DFT results

Within r2SCAN, BeTi2O5 (Cmcm) is found to have a net magnetic moment μ of 0.00 μ_B/atom.
Within r2SCAN, LaMnOSb (P4/nmm) is found to have a net magnetic moment μ of 0.00 μ_B/atom.
Ga4N3 (C2/m) was studied in HSE06, where its net magnetic moment μ equals 0.00 μ_B/atom.
Within r2SCAN, MgBeO2 (I-42d) is found to have a net magnetic moment μ of 0.00 μ_B/atom.